DFT results

CO2 adsorption on the bare alpha-quartz SiO2(0001) slab capped by siloxane bridges (non-dissociative adsorption, θ = 0.70 nm⁻²) was studied in ωB97M-V//r2SCAN+rVV10 (remark: not checked against measurements), where its adsorption energy E_ads (negative = exothermic) equals -0.22 eV.
H2S adsorbate on a fluorinated m-HfO2(-111) slab, 18.3 F atoms/nm² (non-dissociative adsorption, θ = 0.76 nm⁻²) was studied in RPA+rSE@PBEsol//r2SCAN+rVV10 (remark: not checked against measurements; the surface is metastable, as it has a lower form; a bond of the surface opens), where its adsorption energy E_ads (negative = exothermic) equals -0.65 eV.